DFT results

compound  case  method  remark  distance between Fe and the closest atom [angstrom]
an extra Fe atom in organosilicate glass (SiCOH) with one methyl group to each Si  charge 0, mean over cells' lowest sites  r2SCAN  this method missed its lab check; the glass is a bond-switching model  1.64